a Ru (0001) coating on LaScO₃ (100) was studied in r²SCAN+rVV10, where its interfacial distance equals 1.62 Å.